First-principles data

Task: estimate the r2SCAN result for Ti<sub>4</sub>SiC<sub>2</sub>(113) surface (#63).
Answer: γ<sub>surf</sub> 2.31 J/m2

Task: estimate the HSE06 result for In<sub>2</sub>SnTe (#122).
Answer: MFP below which phonons contribute 50% of κ<sub>lat</sub> at 300 K (HSE06, BTE) 78.4 nm and fraction of the scattering of heat-carrying phonons arising from four-phonon (4ph) processes in an HSE06 Boltzmann transport calculation at 300 K 17.7 %

Q: What does HSE06 give for Cu<sub>2</sub>FeGeSe<sub>4</sub> (#31)?
A: The calculated bandgap energy is 1.33 eV.

Task: estimate the r2SCAN result for TiCu3 (Pmmn).
Answer: shear modulus of elasticity 58 GPa and elastic modulus 156 GPa